amorphous HfO2 with 6.7 OH per nm², reaction PH3 → PH2* + H* (with the H going to the surface's O), 1.19 nm² cell by r2SCAN+rVV10 (remark: one patch of a glass that a learned potential made; other bonds change too) -> d_TS(H–O) of the bond formed in the reaction 1.21 Å, d_TS(P–Hf) of the bond formed in the reaction 2.81 Å, P–H separation at the saddle point for the bond that breaks 1.77 Å, lower limit of the transition-state imaginary frequency 771 cm^-1, ΔZPE‡ relative to the separated reactants -0.01 eV
methylated amorphous SiO2 with 2.8 Si-CH3/nm² and 1.4 OH/nm² (model of SiOCH), reaction C2H3O2* + H2O → AcOH + OH* at a full inhibitor layer of acetic acid (bound by AcOH + OH* → C2H3O2* + H2O; 0.7 per nm²), 1.45 nm² cell by r2SCAN+rVV10 (remark: one patch of a glass that a learned potential made; the slab may have a lower form) -> d_TS(H–O) of the bond formed in the reaction 1.11 Å, d_TS(O–Si) of the bond formed in the reaction 1.77 Å, O–H separation at the saddle point for the bond that breaks 1.31 Å, O–Si separation at the saddle point for the bond that breaks 1.85 Å, lower limit of the transition-state imaginary frequency 94 cm^-1, ΔZPE‡ relative to the separated reactants 0.07 eV